Computed values

DFT-r2SCAN run on GdMgIn in P-62m, (11-21) surface finished: adsorption energy of intact H2O (r²SCAN) = -0.91 eV
DFT-r2SCAN run on rhombohedral Ti2Ta2C3 in R-3m, (10-17) facet finished: adsorption energy of intact H2O (r²SCAN) = -0.81 eV
DFT-r2SCAN run on Co3Be5 in Cmmm, (221) surface finished: adsorption energy of intact H2O (r²SCAN) = -0.74 eV
DFT-r2SCAN run on orthorhombic TaNb2Mo2 in Cmcm, (010) facet finished: adsorption energy of intact H2O (r²SCAN) = -0.61 eV
DFT-r2SCAN run on orthorhombic BiIn2Te3 in Immm, (001) facet finished: adsorption energy of intact H2O (r²SCAN) = -0.38 eV
DFT-r2SCAN run on lautite (CuAsS) in Pnma, (100) facet finished: adsorption energy of intact H2O (r²SCAN) = -0.60 eV
DFT-r2SCAN run on C14 NbMn2, (10-10) facet finished: adsorption energy of intact H2O (r²SCAN) = -0.80 eV
DFT-r2SCAN run on monoclinic Zr4BN2 in C2/m, (001) facet finished: adsorption energy of intact H2O (r²SCAN) = -1.01 eV
DFT-r2SCAN run on orthorhombic HfNbNi6 in Pmm2, (001) facet finished: adsorption energy of intact H2O (r²SCAN) = -0.52 eV
DFT-r2SCAN run on MnGe2 in I4/mcm, (101) surface finished: adsorption energy of intact H2O (r²SCAN) = -0.50 eV
DFT-r2SCAN run on monoclinic Hf2Ti2N3 in C2/m, (31-1) facet finished: adsorption energy of intact H2O (r²SCAN) = -0.81 eV
DFT-r2SCAN run on orthorhombic La2Cu2Ga in Immm, (001) facet finished: adsorption energy of intact H2O (r²SCAN) = -0.85 eV
DFT-r2SCAN run on Zr3GaC in Cmcm, (010) surface finished: adsorption energy of intact H2O (r²SCAN) = -1.07 eV
DFT-r2SCAN run on monoclinic Pd8Zn2P in C2/m, (20-1) facet finished: adsorption energy of intact H2O (r²SCAN) = -0.52 eV
DFT-r2SCAN run on B2 CoGa in Pm-3m, (110) surface finished: adsorption energy of intact H2O (r²SCAN) = -0.33 eV
DFT-r2SCAN run on FeB-type ZrGe, (210) facet finished: adsorption energy of intact H2O (r²SCAN) = -0.91 eV
DFT-r2SCAN run on ScHf2Sb in Cmcm, (010) surface finished: adsorption energy of intact H2O (r²SCAN) = -0.91 eV
DFT-r2SCAN run on Nb7W in I4/mmm, (114) surface finished: adsorption energy of intact H2O (r²SCAN) = -0.72 eV
DFT-r2SCAN run on rhombohedral Pd3Se2 in R32, (10-11) facet finished: adsorption energy of intact H2O (r²SCAN) = -0.39 eV
DFT-r2SCAN run on monoclinic Zr2FeSi2 in C2/m, (20-1) facet finished: adsorption energy of intact H2O (r²SCAN) = -0.96 eV
DFT-r2SCAN run on tetragonal Nb2Mo in I4/mmm, (110) facet finished: adsorption energy of intact H2O (r²SCAN) = -0.69 eV
DFT-r2SCAN run on rhombohedral Bi2AsTe in R-3m, (10-17) facet finished: adsorption energy of intact H2O (r²SCAN) = -0.23 eV
DFT-r2SCAN run on cubic Ti3GaN in Pm-3m, (100) facet finished: adsorption energy of intact H2O (r²SCAN) = -0.99 eV
DFT-r2SCAN run on monoclinic ZrNi3Si2 in C2/m, (11-3) facet finished: adsorption energy of intact H2O (r²SCAN) = -1.08 eV